First-principles data

amorphous Ga-Zn oxide (Ga:Zn = 1:1), O vacancy (charge +1; the missing O was bonded to 2 Ga and 1 Zn; nearest metals Ga at 1.8 Å, Zn at 2.2 Å, Ga at 2.9 Å, Zn at 2.9 Å and Ga at 3.2 Å)
functional: DFT-HSE06
remark: not checked against measurements; a learned potential made the glass
E_q − ½(E_(q−1) + E_(q+1)) (> 0: charge state q never stable): 1.72 eV

unmodified tantalum (110), ordered monolayer of the phosphonic acid C12H24F3O3P (R-PO(OH)2 → RPO3H* + ½ H2, R = 12,12,12-trifluorododecyl)
functional: BEEF-vdW on rev-vdW-DF2 geometries
remark: not checked against measurements; a small difference, which magnifies errors
incremental reaction energy per added molecule (3.26 → 3.72 nm⁻², negative if exothermic): -2.5 eV
incremental reaction energy per added molecule (3.72 → 4.35 nm⁻², negative if exothermic): -3.9 eV

bare anatase TiO2(101), reaction Si2Cl6 → SiCl3* + SiCl3* (dissociative adsorption; SiCl3 = trichlorosilyl), 1.16 nm² cell
functional: transition-state theory on rev-vdW-DF2//r2SCAN+rVV10
remark: r2SCAN+rVV10 missed its lab check on barriers
log10 of the barrier-crossing rate in s⁻¹ per vacant site from the gas phase at 100 °C and 1 Torr: -7.8
log10 of the barrier-crossing rate in s⁻¹ per vacant site from the gas phase at 200 °C and 1 Torr: -6.3
log10 of the barrier-crossing rate in s⁻¹ per vacant site from the gas phase at 300 °C and 1 Torr: -5.3
log10 of the barrier-crossing rate in s⁻¹ per vacant site from the gas phase at 400 °C and 1 Torr: -4.6
decadic logarithm of the unimolecular rate constant (s⁻¹) for reaction of the adsorbed complex at 100 °C: -2.7
decadic logarithm of the unimolecular rate constant (s⁻¹) for reaction of the adsorbed complex at 200 °C: 0.6

Pd2Si [P-62m], Hf migration by the vacancy mechanism, on Pd's site, paired with a vacancy of Pd
functional: PBEsol on r2SCAN geometries
remark: the same calculation in r2SCAN missed its lab check; the whole cell distorts, so it may depend on the cell's size
activation energy of diffusion at a fixed vacancy concentration: 1.47 eV

NiAl [Pm-3m], Mn-O pair (Mn on Al's site and O off-centre on a vacant Ni site), CsCl type structure, 108-site supercell
functional: RPBE on rescaled r2SCAN geometries
remark: not checked against measurements; may include binding to the vacancy beside O
binding energy of the lowest-energy configuration found (positive = attractive): 0.100 eV

GeO2 on Ge(001), Ge atom (bonded to 4 Ge at 2.48 to 2.59 Å; 1.3 Å into the Ge from the interface) in a stack
functional: r2SCAN ΔSCF on HSE06 geometries
remark: atoms' shifts narrowly missed their lab check; one small model of the interface
Ge 2p core-level shift with respect to the mean binding energy in the germanium interior: 0.20 eV

pristine monoclinic HfO2(-111), C atom (bonded to O and Co) of intact adsorbed CoCp(CO)2, coverage 0.76 per nm²
functional: r2SCAN+rVV10
r(C-O): 1.19 Å
r(C-Co): 1.65 Å
height relative to the topmost heavy atom of the surface before adsorption: 1.3 Å

W replacing Co at the coincident-site interface formed by Si-terminated CoSi2(111) and Ru(0001), one solute atom per 0.86 nm², matched at 7:13 surface cells, rotated by 5.2°, Ru strained by 2% and 2%
functional: DFT-r2SCAN
remark: this method missed its lab check; an idealized interface, with no sites tried inside the Ru; the conductor would break within itself first
solute-induced change in the work of separation per solute atom in the Rice-Wang model, solute on the CoSi2 side after fracture (negative = embrittling): 1.12 eV
solute-induced change in the work of separation per unit area, with the solute left on the CoSi2 fracture surface: 0.21 J m-2

Ta(CH3)3Cl2* dissociation into Ta(CH2)(CH3)2Cl2* and H* on Si-terminated TaSi2(10-12) with 17.7 preadsorbed Ta atoms per nm², 1.53 nm² cell
functional: harmonic transition-state theory on RPBE//rev-vdW-DF2
remark: the layer has a lower arrangement that the search missed; may be too fast, as any rise to the separated fragments isn't counted
log10 of the reaction probability per incident gas molecule at 300 °C: 0.0

C_i near the interface of nitrided SiO2 with polar-face 4H-SiC, 0.6 Å into the amorphous SiO2 from interface 2, the C face, (000-1), of 4H-SiC against nitrided SiO2, bonded to 1 C + 3 Si at charge +2, bonded to 1 C + 2 Si at charge -4
functional: DFT-HSE06
remark: one site in one model; includes a wider rearrangement of the stack; the defect moves or rebonds away from this site; its depth differs with its charge; this method missed its lab check
defect effective U parameter centered on charge state 0: 3.06 eV

alpha-cristobalite SiO2 (101) surface carrying 4.9 × 10¹⁴ single silanols/cm², band of the C-C stretch of CH3 bonded to C (mixed with the N-C stretch of CH2 bonded to C and N; rock of CH3 bonded to C; the lower in wavenumber of 2 such; one mode per cell) at the reacting site before the step O-Hf(NEtMe)(OH)2* + H2O → O-Hf(OH)3* + HNEtMe (earlier: Hf(NEtMe)4 binds at O-H and loses NEtMe as HNEtMe, then H2O replaces the grafted group's NEtMe with OH, releasing HNEtMe (twice)), 1.6 nm² cell
functional: r2SCAN+rVV10
mean internuclear distance r of the bonds taking part in the stretch: 1.526 Å
Cartesian spring constant between the bonded atoms along the internuclear axis: 17.5 eV/Å²
band composition (share of the assigned motion): 35 %

IrSi (iridium monosilicide) [#62], solute Sn atoms, rich limits set by the pure elements or spontaneous vacancies, ignoring other compounds
functional: PBEsol on r2SCAN geometries
remark: the same calculation in r2SCAN missed its lab check; this route is in doubt
activation energy for Si-vacancy-mediated diffusion at equilibrium under Ir-rich conditions, referenced to the most stable site: 3.38 eV
Si-rich equilibrium activation enthalpy of diffusion via V_Si, with its most stable site as the zero of energy: 5.47 eV

amorphous In-Ga oxide (In:Ga = 2:1), O atom (bonded to 3 In and 1 Ga; 2.61 Å from the defect) at interstitial H (charge -1; as a hydroxyl; nearest metals Ga at 2.5 Å, In at 2.5 Å, In at 2.9 Å, In at 2.9 Å and Ga at 2.9 Å)
functional: LAK on r2SCAN geometries
remark: such values missed their lab check; a learned potential made the glass; metals trap two of the electrons, and in HSE06 such forms are almost never as stable as charge +1; includes a lasting rearrangement of the glass
¹⁷O quadrupole coupling C_Q (eQV_zz/h): -2.13 MHz

clean Ge(001)-2×1, neutral Te atom on Ge's site, 1.28 nm² cell
functional: RPBE//r2SCAN+rVV10
remark: r2SCAN+rVV10 missed its lab check; includes a rearrangement of the surface; may include the trapping of the dopant's carrier
segregation energy from layer 9 to the surface layer, negative if favorable: -2.93 eV

3C polytype of SiC (F-43m) with indium substituting for 3.7% of the silicon at a dopant density of 1.8×10²¹ cm⁻³, periodic array of neutral dopants, at the undoped r2SCAN lattice, no spin-orbit coupling
functional: HSE06 on r2SCAN geometries
remark: not checked against measurements; unreliable, as the coarse k-mesh may polarize the carriers falsely; its carriers are neither clearly free nor bound
conduction band edge spin splitting (minority minus majority): 0.005 eV

amorphous Ga-Zn oxide (Ga:Zn = 1:2), Zn atom (with a share of the trapped electrons; neighbours O at 2.02, 2.03 and 2.16 Å; nearest metal Zn at 2.34 Å; 2.7 Å from the defect) at interstitial H (charge -1; as a hydroxyl; nearest metals Zn at 2.4 Å, Zn at 2.4 Å, Zn at 2.4 Å, Zn at 2.7 Å and Ga at 2.9 Å)
functional: HSE06 ΔSCF on r2SCAN geometries
remark: not checked against measurements; a learned potential made the glass; it may ionize in a larger cell; metals trap two of the electrons, and in HSE06 such forms are almost never as stable as charge +1; includes a lasting rearrangement of the glass; without the cell's charged background, about 0.2 eV higher per unit of positive charge
Zn 2p BE shift vs. mean Zn BE of the defect-free film: -0.46 eV

O vacancy with added H near the interface of SiO2 on the polar faces of GaN, 1.4 Å into the amorphous SiO2 from interface 2, the N face, (000-1), of GaN against SiO2
functional: HISS
remark: one site in one model; one charge is only metastable; the passivant doesn't stay bonded at the defect; its depth differs with its charge; the same calculation in HSE06 missed its lab check
+1/-1 trap level above the GaN valence band edge: 4.10 eV

RhAl (rhodium aluminide) [#221], vacancy-mediated migration of Mg, on Rh's site, paired with a vacancy of Rh
functional: PBEsol on r2SCAN geometries
remark: the same calculation in r2SCAN missed its lab check; an upper bound
activation energy of diffusion at a fixed vacancy concentration: 3.48 eV

ZrSSe (Se-Zr-S from the bottom) on SnSe2 bilayer in AbC BcA stacking, sites lettered from the bottom, anions in capitals, strained to a common lattice
functional: HSE06-D3(BJ) on r2SCAN+rVV10 geometries
remark: not checked against measurements
Δφ (electrostatic potential in vacuum, above minus below): 127.4 mV

Nb [Im-3m], free-standing 1.17 nm thick (110) film, 5 atomic layers, with 6.4 F atoms/nm² adsorbed in an ordered layer on the top face, 300 K, current along [001]
functional: PBEsol on rescaled r2SCAN geometries
remark: not checked against measurements
ballistic electrical conductance per unit transverse length: 21.3 G₀/nm
G_ballistic/A: 1.42 ×10¹⁵ S/m²
ballistic conductance per unit area relative to bulk: 0.720
(σ/τ)/(σ/τ)_bulk at equal constant τ: 0.594
ballistic conductance relative to the clean film along the same crystal direction: 0.850

interstitial hydrogen in amorphous indium tin oxide (In:Sn = 5:1), 155-atom sample no. 3
functional: HSE06 (relaxed in HSE06)
remark: a learned potential made the glass; not checked against measurements; the RPA puts such levels lower in energy
conduction band minimum minus the (+1/-1) transition level from the lowest formation energy over sites in each charge state (only the hydride included for -1): -1.34 eV
(+1/-1) charge transition level below the conduction band minimum, between the most stable site of each charge state: -0.81 eV

wurtzite aluminium nitride [#186], nearest-neighbor Zr_{Al}–Sc_{Al} pair, in its lowest form at each charge
functional: DFT-HSE06
remark: not checked against measurements
ΔE^f (q = +1, E_F = E_v, hydrostatic, ΔV/V_0 = -1.5%): 305 meV
ΔE^f (q = +1, E_F = E_v, hydrostatic, ΔV/V_0 = +1.5%): -295 meV
change in defect formation energy at -2% biaxial strain in the (001) plane for charge state +1, with the Fermi level at the VBM: 633 meV
change in defect formation energy at +2% biaxial strain in the (001) plane for charge state +1, with the Fermi level at the VBM: -656 meV
E_form(ε = -1%) − E_form(ε = 0), uniaxial σ ∥ [100], q = +1, E_F = E_V, lowest-energy orientation: 105 meV
E_form(ε = +1%) − E_form(ε = 0), uniaxial σ ∥ [100], q = +1, E_F = E_V, lowest-energy orientation: -122 meV

a-InGaZnO4 (6.9 OH/nm²), band of the bend of OH bonded to two Zn (one mode per cell) at the reacting site before the step O-H* + WF6 → O-WF5* + HF, 1.2 nm² cell
functional: DFT-PBEsol
remark: such values missed their lab check in r2SCAN+rVV10; one small patch, and a learned potential made the glass
harmonic frequency ω: 762 cm-1

intermediate in the aqueous oxidation of the Si-Si bond of SiF2-Si on an edge of a ten-atom cage cut from silicon and capped with H, as on a (100) face (a cluster model of silicon) by H2O2 with HF, 3 further explicit waters, etchant at 1 mol/L, its parts already together, multistep oxidation; at this point: adduct
functional: ωB97M-V/SMD//B3LYP-D4
Si(central)–Si(leaving) Wiberg index: 0.88
intrinsic atomic orbital (IAO) charge on the Si center: 1.17 e
charge of the departing Si atom in the intrinsic atomic orbital basis: -0.04 e
Wiberg bond order (WBO) of the new silicon–oxygen bond: 0.47